| compound | symmetry | case | theory | remark | result | measured |
|---|---|---|---|---|---|---|
| GaAlNSb | Pmm2 | - | TPSS | doubtful: it includes the strain energy of another functional's geometry | enthalpy of formation -0.15 eV/atom | - |
| GaAlAsSb | R3m, no. 160 | +3% shear deformation between [1-100] and [11-20] | HSE06@PBE | - | theoretical E_g^dir 0.910 eV | - |
| FeCoNi2Si8 | Cm, no. 8 | - | SevenNet-0 (machine-learned potential) | - | enthalpy of formation -0.43 eV/atom | - |
| Mn2SeTe | Cm, no. 8 | -1% biaxial strain parallel to (010) | PBEsol | - | unit-cell edge length a 7.076 Å; unit-cell edge length b 4.261 Å; lattice constant c 6.989 Å; density ρ 5.218 g/cm³; average nearest-neighbor distance 2.494 Å; shortest center-to-vertex distance in the Te coordination polyhedron 2.634 Å | - |
| PbSnSe2 | R-3m | at 4 GPa | PBEsol | - | theoretical energy gap 0.00 eV | - |
| WMoSTe3 | P3m1, no. 156 | uniaxial strain ε = -2% along [11-20] | LDA | doubtful | hole conductivity effective mass (directional harmonic mean) 1.295 m_0 | - |
| CaFeSi2O6 hedenbergite | - | - | PBEsol | doubtful: the gap is so narrow that the bands may be inverted | hole conductivity effective mass (directional harmonic mean) 2.931 m_0 | - |
| Ta2NbN3 | P-62m, no. 189 | - | PBE | - | DOS within ~0.2 eV of E_F 0.126 states/eV per atom | - |
| PbSe | Cmcm, no. 63 | uniaxial strain ε = -1.2% along [100] | LDA | - | strain energy 0.673 meV per atom; uniaxial stress (tension positive) -0.659 GPa | - |
| Heusler MnCo2Ga | Fm-3m, no. 225 | - | PW91 | - | DOS within ~0.2 eV of E_F 0.566 states/eV per atom; average Fermi velocity 1.977 10⁵ m/s; degree of spin polarisation around E_F 69.16 %; largest local magnetic moment (spin contribution) 2.815 Bohr magnetons | ordered moment = 3 μB (L21, for Mn) |
| Ti2MoCN2 | P-3m1 | +0.8% uniaxial strain along [1-100] | r2SCAN | - | average transverse strain -0.204 % | - |
| ZrScInC | P-6m2 | - | PET-OMat-S (machine-learned potential) | - | G_Hill 54.55 GPa; E_Hill 135.7 GPa; elastic tensor component C11 189.3 GPa; elastic tensor component C12 61.76 GPa; elastic tensor component C13 42.14 GPa; elastic tensor component C33 137.9 GPa | - |